Relaxed structures from a DFT study of these cases:
- a Ga dangling bond (backed by three N) with added SH near the interface of SiO2 on the polar faces of Al0.25Ga0.75N
- a Ga dangling bond (backed by three N) near the interface of SiO2 on the polar faces of Al0.25Ga0.75N

They can include metastable forms and reference structures, such as a clean host or a free molecule. Learned potentials proposed many of the starting structures, and made any amorphous part.

A periodic cell (Al20Ga59H6N75O73SSi33), relaxed in HSE06:
267
Lattice="11.4786 0 0 -0.4415 11.4701 0 0.8757 -0.6175 24.9292" pbc="T T T"
N 8.492 7.17 0.491
N 2.304 8.823 0.454
N 4.628 11.044 0.585
N 9.403 4.145 0.677
N 6.242 4.88 0.742
N 3.303 5.702 0.709
N 0.165 6.43 0.7
N 5.424 7.921 0.682
N 1.038 3.378 0.848
N 10.752 9.544 0.846
N 7.782 10.312 0.847
N 1.879 0.395 0.888
N 10.373 1.122 0.931
N 7.222 1.89 0.868
N 4.136 2.679 0.955
Ga 8.029 5.396 1.244
Ga 10.294 7.694 1.229
Ga 4.099 9.285 1.216
Ga 3.751 0.83 1.304
Ga 11.156 4.683 1.328
Ga 1.927 7.014 1.26
Ga 7.218 8.502 1.306
Al 1.05 10.044 1.279
Ga 6.791 0.07 1.351
Ga 9.01 2.38 1.397
Ga 2.794 3.959 1.417
Al 5.024 6.161 1.37
Al 9.487 10.84 1.429
Al 0.593 1.641 1.46
Ga 5.911 3.158 1.5
N 8.033 5.433 3.23
N 1.979 6.988 3.243
N 10.274 7.698 3.204
N 4.114 9.205 3.218
N 1.107 9.954 3.194
N 6.777 0.067 3.298
N 3.739 0.832 3.277
N 0.63 1.625 3.319
N 8.971 2.387 3.337
N 11.17 4.672 3.271
N 5.013 6.2 3.271
N 7.162 8.466 3.251
N 9.446 10.773 3.299
N 5.913 3.188 3.41
N 2.816 3.978 3.351
Ga 1.961 0.302 3.85
Ga 10.783 9.479 3.846
Ga 10.321 1.103 3.906
Ga 4.128 2.63 3.937
Ga 1.036 3.422 3.925
Ga 9.388 4.192 3.903
Al 6.323 4.957 3.917
Al 3.271 5.728 3.897
Ga 0.17 6.463 3.855
Ga 8.512 7.202 3.885
Al 5.431 7.966 3.863
Al 2.392 8.731 3.87
Ga 7.663 10.253 3.908
Ga 4.581 10.997 3.915
Ga 7.21 1.851 3.96
N 1.955 0.303 5.79
N 10.315 1.087 5.836
N 9.433 4.193 5.843
N 6.327 4.946 5.815
N 3.246 5.726 5.8
N 0.193 6.43 5.824
N 8.52 7.221 5.837
N 5.429 7.994 5.777
N 2.418 8.699 5.795
N 10.776 9.485 5.791
N 7.19 1.807 5.892
N 4.123 2.614 5.879
N 1.002 3.425 5.853
N 7.629 10.281 5.863
N 4.61 10.975 5.882
Ga 0.625 1.587 6.402
Ga 8.979 2.376 6.428
Ga 2.794 3.929 6.431
Al 11.174 4.676 6.407
Al 1.936 6.944 6.404
Ga 10.303 7.713 6.431
Al 4.155 9.219 6.439
Ga 1.066 9.994 6.412
Ga 9.435 10.757 6.431
Al 6.779 0.055 6.483
Ga 3.707 0.803 6.465
Ga 5.906 3.157 6.483
Ga 8.081 5.441 6.51
Ga 5.018 6.219 6.501
Ga 7.184 8.487 6.503
N 0.668 1.534 8.323
N 8.969 2.363 8.339
N 11.154 4.647 8.278
N 1.943 6.901 8.313
N 6.784 0.065 8.383
N 3.682 0.831 8.431
N 5.878 3.19 8.441
N 2.829 3.873 8.369
N 10.273 7.726 8.372
N 4.198 9.183 8.351
N 1.084 10.036 8.364
N 9.455 10.746 8.365
N 8.031 5.42 8.465
N 5.064 6.209 8.508
N 7.149 8.465 8.476
Ga 10.335 1.105 8.905
Al 4.136 2.626 8.914
Ga 1.004 3.355 8.912
Ga 0.114 6.423 8.899
Ga 2.397 8.71 8.879
Al 1.934 0.313 8.986
Ga 7.222 1.867 9.03
Ga 9.404 4.13 8.999
Ga 3.286 5.628 9.025
Ga 10.793 9.488 9.009
Ga 7.696 10.262 9.042
Ga 4.591 10.983 9.007
Al 6.328 4.914 9.145
Ga 8.516 7.211 9.107
Al 5.443 7.971 9.161
N 10.351 1.172 10.776
N 4.114 2.636 10.77
N 0.929 3.293 10.802
N 0.15 6.444 10.824
N 2.389 8.598 10.802
N 1.95 0.287 10.928
N 9.409 4.068 10.92
N 7.27 1.864 10.978
N 10.863 9.496 10.971
N 7.792 10.295 10.979
N 4.556 10.952 11.01
N 6.321 4.894 11.111
N 3.196 5.606 11.08
Al 1.877 6.876 11.143
N 8.535 7.215 11.053
N 5.369 8.033 11.153
Ga 3.745 0.874 11.325
Ga 11.182 4.637 11.434
Al 9.049 2.31 11.544
Ga 2.68 3.731 11.473
Ga 1.18 9.946 11.525
Ga 9.62 10.879 11.459
Ga 6.836 0.071 11.582
Al 0.568 1.483 11.62
Ga 5.851 3.041 11.61
Al 3.947 9.256 11.635
Ga 8.172 5.379 11.674
Ga 10.341 7.714 11.691
Ga 7.263 8.547 11.741
Ga 4.995 6.174 11.829
O 11.244 0.216 12.94
O 5.194 2.157 13.123
O 2.61 9.585 13.062
O 9.334 1.953 13.229
O 11.453 5.017 13.212
H 10.597 7.813 13.207
O 6.866 -0.159 13.348
S 1.95 2.463 13.309
O 8.787 5.234 13.372
H 1.044 3.459 13.522
O 7.487 8.884 13.523
O 4.977 6.058 13.663
Si 10.167 0.839 14.051
Si 10.168 5.196 14.183
Si 7.337 10.329 14.231
O 8.807 11.033 14.468
Si 5.341 2.427 14.71
Si 2.942 9.365 14.689
O 6.523 3.547 14.822
O 3.574 7.899 14.796
O 4.011 10.531 14.891
Si 4.236 6.44 15.043
O 10.275 3.966 15.223
O 10.215 6.516 15.161
O 10.971 1.476 15.31
O 3.919 2.95 15.27
O 3.002 5.388 15.301
O 5.749 1.174 15.644
O 6.534 10.261 15.648
O 1.774 9.476 15.792
O 1.282 3.38 15.912
Si 2.817 3.906 15.946
O 7.881 5.611 15.935
Si 5.152 11.061 15.9
Si 11.206 2.933 16.013
Si 7.245 4.117 16.141
Si 9.076 6.681 16.287
O 5.146 6.536 16.416
O 8.707 8.265 16.471
O 8.251 3.007 16.737
O 10.91 9.73 16.692
Si 0.945 9.426 17.189
O 6.088 4.279 17.268
Si 9.455 9.423 17.333
O 4.604 10.722 17.376
O 3.187 3.929 17.487
O 10.702 2.921 17.561
O 8.56 10.753 17.589
Si 5.703 5.768 17.763
O 9.597 6.227 17.755
O 1.058 7.985 17.963
Si 9.155 2.933 18.08
O 1.443 10.578 18.242
O 7.05 6.31 18.531
O 9.821 8.926 18.837
Si 5.296 -0.356 18.918
Si 8.432 0.04 18.925
O 8.882 1.581 18.894
Si 3.233 4.707 18.871
O 4.537 5.676 18.879
Si 8.559 5.791 18.923
O 8.73 4.178 19.04
O 1.916 5.627 19.012
O 6.854 -0.047 19.061
O 4.495 1.024 19.209
Si 1.418 7.131 19.313
Si 1.651 -0.331 19.762
O 4.419 9.841 19.834
O 3.354 3.507 19.932
O 2.069 1.218 19.981
O 2.645 7.884 20.031
O 11.144 10.9 20.138
Si 3.535 1.922 20.161
Si 9.914 9.857 20.164
O 8.598 10.773 20.239
O 8.999 6.476 20.308
O 11.638 6.935 20.329
Si 3.256 9.188 20.75
O 2.089 10.306 20.834
Si 10.236 7.157 21.088
O 10.046 8.75 21.314
O 4.248 1.907 21.606
O 5.815 -0.217 22.085
O 3.64 8.733 22.269
Si 5.225 1.161 22.626
O 10.137 6.497 22.596
O 5.383 4.237 23.198
O 1.596 7.29 23.236
O 6.155 8.635 23.156
O 11.484 4.277 23.279
O 2.774 4.69 23.341
O 10.221 1.913 23.375
O 6.404 1.956 23.408
O 8.788 4.093 23.376
O 7.411 6.259 23.396
O 1.565 0.865 23.521
O 4.674 6.627 23.544
Ga 6.024 10.373 23.515
O 8.208 -0.563 23.58
O 8.727 8.334 23.572
Si 2.71 8.374 23.568
O 10.34 10.344 23.641
Ga 7.025 3.726 23.724
Ga 1.21 5.557 23.674
Si 8.963 6.753 23.685
O 1.971 9.836 23.72
O 4.147 0.579 23.77
Si 10.216 3.456 23.789
Si 4.22 5.083 23.836
Si 6.157 7.236 23.834
Ga 11.292 0.586 23.881
Si 8.866 9.856 24.011
Si 2.715 -0.085 24.063
H 8.056 1.24 24.774
H 1.943 2.734 24.754
H 11.578 9.028 24.757
H 5.128 2.101 24.873

A periodic cell (Al20Ga59H6N75O73SSi33, charge -1, net moment 1 μB), relaxed in HSE06:
267
Lattice="11.4786 0 0 -0.4415 11.4701 0 0.8757 -0.6175 24.9292" pbc="T T T"
N 2.257 8.828 0.432
N 8.445 7.171 0.493
N 4.571 11.037 0.568
N 9.349 4.145 0.655
N 6.192 4.877 0.722
N 3.251 5.702 0.683
N 0.113 6.432 0.666
N 5.379 7.911 0.663
N 7.166 1.887 0.847
N 0.981 3.377 0.822
N 10.701 9.541 0.821
N 7.723 10.301 0.825
N 1.817 0.391 0.856
N 10.317 1.126 0.912
N 4.075 2.679 0.938
Ga 7.977 5.392 1.235
Ga 1.872 7.012 1.238
Ga 10.244 7.692 1.216
Ga 4.046 9.274 1.2
Ga 6.736 0.068 1.331
Ga 3.687 0.827 1.285
Ga 11.102 4.684 1.307
Ga 7.163 8.496 1.299
Al 0.995 10.042 1.262
Al 0.537 1.641 1.44
Ga 8.951 2.381 1.38
Ga 2.732 3.961 1.399
Al 4.968 6.155 1.354
Al 9.431 10.838 1.401
Ga 5.851 3.154 1.48
N 11.103 4.669 3.247
N 7.966 5.424 3.212
N 4.94 6.193 3.249
N 1.91 6.982 3.216
N 10.209 7.69 3.182
N 7.088 8.459 3.235
N 4.043 9.196 3.188
N 1.037 9.951 3.17
N 6.703 0.065 3.27
N 3.662 0.829 3.252
N 0.561 1.625 3.295
N 8.901 2.387 3.314
N 2.742 3.977 3.327
N 9.373 10.77 3.268
N 5.841 3.185 3.386
Ga 1.884 0.299 3.84
Ga 0.103 6.455 3.848
Al 5.352 7.959 3.85
Ga 10.71 9.474 3.823
Ga 10.25 1.101 3.883
Ga 7.137 1.849 3.939
Ga 4.052 2.63 3.919
Ga 0.965 3.419 3.916
Ga 9.325 4.188 3.893
Al 6.25 4.952 3.901
Al 3.196 5.722 3.887
Ga 8.444 7.195 3.865
Al 2.319 8.725 3.851
Ga 7.587 10.251 3.883
Ga 4.503 10.99 3.889
N 1.855 0.299 5.774
N 10.225 1.083 5.806
N 0.921 3.419 5.84
N 9.363 4.188 5.829
N 6.244 4.944 5.789
N 3.157 5.716 5.784
N 0.116 6.418 5.811
N 8.439 7.209 5.804
N 5.329 7.985 5.755
N 2.33 8.69 5.762
N 10.683 9.474 5.756
N 7.528 10.275 5.827
N 4.511 10.965 5.84
N 7.105 1.804 5.864
N 4.034 2.616 5.851
Ga 3.617 0.8 6.438
Ga 0.526 1.588 6.402
Ga 8.894 2.372 6.412
Ga 2.707 3.924 6.441
Al 11.102 4.666 6.42
Al 1.858 6.943 6.406
Ga 10.22 7.701 6.412
Al 4.054 9.215 6.434
Ga 0.974 9.974 6.392
Ga 9.337 10.748 6.388
Al 6.669 0.051 6.45
Ga 5.817 3.156 6.463
Ga 7.999 5.431 6.49
Ga 4.925 6.207 6.495
Ga 7.091 8.47 6.46
N 6.641 0.067 8.336
N 0.531 1.539 8.325
N 8.875 2.364 8.321
N 11.09 4.63 8.297
N 1.859 6.903 8.304
N 10.181 7.706 8.339
N 4.077 9.185 8.338
N 0.961 10.008 8.321
N 9.316 10.731 8.307
N 3.569 0.834 8.371
N 5.787 3.193 8.404
N 2.733 3.866 8.382
N 7.948 5.403 8.433
N 7.042 8.433 8.411
N 4.96 6.19 8.488
Al 1.825 0.287 8.925
Ga 10.193 1.065 8.884
Al 4.052 2.607 8.912
Ga 11.522 6.429 8.907
Ga 2.278 8.714 8.944
Ga 7.536 10.244 8.949
Ga 7.116 1.86 8.987
Ga 0.932 3.339 8.961
Ga 9.325 4.13 8.996
Ga 10.662 9.486 8.978
Ga 4.44 10.994 9.026
Al 6.244 4.914 9.128
Ga 3.179 5.63 9.06
Ga 8.424 7.197 9.07
Al 5.331 7.961 9.12
N 4.079 2.613 10.741
N 1.764 0.287 10.771
N 10.151 1.083 10.782
N 11.546 6.448 10.815
N 7.176 1.856 10.917
N 0.882 3.255 10.908
N 9.353 4.067 10.916
N 2.258 8.627 10.861
N 10.611 9.506 10.908
N 7.533 10.262 10.863
N 8.436 7.196 11.005
N 4.373 10.969 11.008
N 6.27 4.912 11.086
N 3.096 5.596 11.125
N 5.28 8.002 11.07
Al 1.776 6.904 11.259
Ga 3.493 0.872 11.445
Al 0.42 1.451 11.386
Ga 9.294 10.785 11.384
Ga 6.632 0.081 11.501
Al 8.919 2.323 11.519
Ga 2.667 3.678 11.527
Ga 11.124 4.648 11.477
Ga 5.795 3.061 11.558
Ga 7.125 8.504 11.64
Ga 0.921 9.989 11.645
Ga 8.125 5.387 11.694
Ga 10.225 7.724 11.662
Al 3.879 9.212 11.668
Ga 4.923 6.182 11.809
O 11.545 0.888 13.014
O 9.227 2.144 13.223
O 5.44 2.402 13.217
O 11.521 5.137 13.193
H 10.472 7.824 13.175
O 6.839 -0.126 13.264
S 2.779 2.034 13.314
O 3.2 9.128 13.282
H 1.498 1.586 13.443
O 8.864 5.349 13.37
O 7.493 8.903 13.393
O 5.024 6.202 13.645
O 8.99 11.059 13.767
Si 10.209 1.079 13.909
Si 7.441 10.388 14.001
Si 10.254 5.291 14.177
Si 5.573 2.528 14.799
Si 3.29 9.237 14.887
O 6.754 3.625 14.979
Si 4.421 6.373 15.127
O 4.242 10.505 15.123
O 10.403 4.049 15.211
O 3.128 5.354 15.24
O 10.328 6.581 15.201
O 10.784 1.509 15.369
O 3.895 7.859 15.427
O 4.185 3.011 15.487
O 6.92 10.428 15.539
O 1.42 3.235 15.638
O 5.992 1.222 15.655
O 1.943 9.44 15.804
Si 5.929 -0.36 15.931
Si 11.315 2.957 15.94
Si 2.902 3.887 15.898
O 8.111 5.567 16.116
Si 7.499 4.064 16.312
O 5.452 6.193 16.394
Si 9.254 6.704 16.388
O 8.835 8.277 16.577
O 8.531 2.939 16.826
O 11.044 9.732 16.753
Si 1.103 9.402 17.184
Si 9.598 9.431 17.429
O 10.992 3.006 17.544
O 2.989 4.014 17.479
O 6.402 4.115 17.519
O 5.161 10.743 17.465
O 8.691 10.753 17.718
Si 5.925 5.624 17.843
O 9.81 6.293 17.858
O 1.172 7.975 18.004
Si 9.474 2.94 18.142
O 1.624 10.557 18.231
O 7.226 6.251 18.637
O 4.659 5.635 18.838
Si 3.317 4.723 18.855
O 9.98 8.93 18.927
Si 5.594 -0.32 19.013
O 9.266 1.591 18.987
Si 8.765 5.79 18.995
Si 8.67 0.1 19.066
O 9.025 4.186 19.093
O 4.653 0.988 19.211
O 2.067 5.675 19.179
O 7.099 0.14 19.332
Si 1.552 7.181 19.382
Si 1.841 -0.305 19.724
O 2.188 1.268 19.861
O 3.55 3.498 19.86
O 4.669 9.838 19.869
O 2.77 7.998 20.044
Si 3.666 1.918 20.103
Si 10.118 9.86 20.247
O 11.367 10.869 20.178
O 9.152 6.487 20.39
O 11.785 6.966 20.417
O 8.831 10.807 20.365
Si 3.445 9.264 20.769
O 2.351 10.453 20.822
Si 10.381 7.172 21.172
O 10.226 8.763 21.407
O 4.277 1.911 21.591
O 5.779 -0.233 22.104
O 3.697 8.775 22.311
Si 5.208 1.155 22.636
O 10.215 6.508 22.681
O 6.174 8.62 23.14
O 5.347 4.218 23.186
O 1.611 7.284 23.191
O 8.756 4.098 23.345
O 11.47 4.24 23.268
O 2.739 4.693 23.309
O 6.388 1.945 23.417
O 10.163 1.909 23.353
O 7.409 6.255 23.382
O 1.513 0.866 23.489
O 4.664 6.614 23.513
O 8.723 8.332 23.534
Si 2.695 8.389 23.548
Ga 5.982 10.347 23.524
O 8.163 -0.568 23.565
Ga 1.171 5.559 23.645
O 10.295 10.353 23.646
Ga 6.995 3.725 23.712
Si 8.959 6.755 23.687
O 1.926 9.838 23.67
O 4.096 0.594 23.756
Si 10.178 3.452 23.769
Si 4.185 5.077 23.811
Si 6.143 7.22 23.816
Ga 11.244 0.595 23.867
Si 2.664 -0.084 24.03
Si 8.821 9.851 23.993
H 1.884 2.735 24.728
H 11.527 9.023 24.732
H 7.995 1.24 24.754
H 5.062 2.108 24.858
